Calculated properties

BaLaZr2O6 (space group #123) by PBEsol -> bulk modulus 167 GPa
MoCdInF6 (space group #149) by PBEsol -> bulk modulus 30 GPa
LaAu2B2C (space group I4/mmm) by PBEsol -> bulk modulus 164 GPa
ZrSn2O6 (space group P-31m) by LDA -> bulk modulus 207 GPa
MgCdH2O2F2 (space group #6) by PBEsol -> bulk modulus 89 GPa
MgCuAl4 (space group #12) by PBEsol -> bulk modulus 81 GPa
BaSr2MgO (space group P4/mmm) by SevenNet-0 (machine-learned potential) -> bulk modulus 32 GPa
Ba3MgC4N8 (space group R-3m) by PBEsol -> bulk modulus 59 GPa
ZnHg3S4 (space group #160) by PBEsol -> bulk modulus 63 GPa
Tl6Si5 (space group R-3c) by PET-MAD-S 1.6 (machine-learned potential) -> bulk modulus 46 GPa
KGaSi (space group #187) by PBEsol -> bulk modulus 35 GPa
CdHgZn3S3Te2 (space group #8) by Stillinger-Weber (force field) -> bulk modulus 76 GPa
MgPd5Se (space group #123) by PET-OMat-S (machine-learned potential) -> bulk modulus 123 GPa
AgTaNb2W4 (space group C2/m) by PET-OMat-S (machine-learned potential) -> bulk modulus 222 GPa
Ag2WTe4 (space group #121) by rVV10 -> bulk modulus 24 GPa
Ga2AsP (space group #8) by PBEsol -> bulk modulus 77 GPa
V2CoC (space group #160) by PET-OMat-S (machine-learned potential) -> bulk modulus 199 GPa
TiRh2Sn (space group #139) by r2SCAN -> bulk modulus 202 GPa
In4PSb3 (space group #156) by SevenNet-0 (machine-learned potential) -> bulk modulus 37 GPa
Pb4SeS3 (space group #221) by PBEsol -> bulk modulus 58 GPa
CoGa2Se4 (space group #121) by PET-OMat-S (machine-learned potential) -> bulk modulus 39 GPa
TiCo3Zn2 (space group #123) by PBEsol -> bulk modulus 192 GPa
Zr4CN3 (space group #139) by PBEsol -> bulk modulus 261 GPa
Pd7Sb (space group #225) by PBEsol -> bulk modulus 192 GPa